Calculated properties

crystal & symmetry & method & lattice parameter along the a axis [angstrom] & lattice parameter c [angstrom] \\
\hline
Mo2SSe2Te & P3m1 & r²SCAN+rVV10 & 3.329 & 13.18 \\
AlPd7Ge2 & I4/mmm & r2SCAN & 4.001 & 19.49 \\